DFT results

compound & symmetry & functional & net magnetic moment [μB per atom] \\
\hline
Lu2TiO5 & C2/c, monoclinic & r²SCAN & 0.00 \\